| Compound | System | Functional | Remark | C-H separation at the saddle point for the dissociating bond [Å] | ν‡ (magnitude of the imaginary frequency, fixed slab) [cm⁻¹] | net charge on the adsorbate at the saddle point (Bader partitioning) [e] | Change in forward activation energy on including zero-point energy [eV] |
|---|---|---|---|---|---|---|---|
| the reaction CH3OH* → CH2OH* + H* on Mo(110) precovered with 7.1 F per nm² | 1.12 nm² cell | rev-vdW-DF2 | the barrier may be too high, as the path starts above the reactants' lowest state; the layer rearranges into a higher form than its reference, and a lower one may exist | 1.50 | 1019 | -0.28 | -0.18 |
| dissociation of adsorbed CH3NC(CH3)NCH2 into adsorbed CH3NC(CH3)NCH and H on Ru(10-11) | - | rev-vdW-DF2 | - | 1.56 | 841 | -0.67 | -0.10 |